Calculated properties

| compound | system | theory | remark | (010) facet area fraction [%] |
|---|---|---|---|---|
| Wulff shape of non-polar orthorhombic (Pbcn) ZrO2 | with water at a chemical potential of -1.0 eV from a free molecule's energy at 0 K, built from the faces (001), (010), (011), (100), (101), (110), (111) | r²SCAN+rVV10 | not checked against measurements; the Pbcn crystal isn't quite a minimum | 2 |